Computed values

| formula | space group | system | theory | remark | result |
|---|---|---|---|---|---|
| K4SeSO6 | P3m1 | -1% biaxial strain in the (0001) plane | r²SCAN | without LO-TO splitting | top optical phonon 968 cm⁻¹ |
| orthorhombic Ti3ZrN2 | Imma, No. 74 | - | MACE-MPA-0 (machine-learned potential) | - | shear modulus (Hill average) 91.52 GPa; Young's modulus (Hill average) 236.4 GPa; Poisson's ratio (Hill average) 0.292; longitudinal speed of sound in a polycrystal 7.562 km/s; transverse speed of sound in a polycrystal 4.102 km/s; elastic Debye temperature 574.1 K |
| BaMgZrSe4 | P4/nbm | +2.4% biaxial strain in the (001) plane | BEEF-vdW | - | energy relative to the unstrained cell 4.930 meV/atom; mean in-plane stress, positive in tension 0.962 GPa |
| hexagonal Rh6MoTa | P-6m2, No. 187 | - | MS1 | - | density of states within about 0.2 eV of the Fermi level 0.632 states/eV per atom |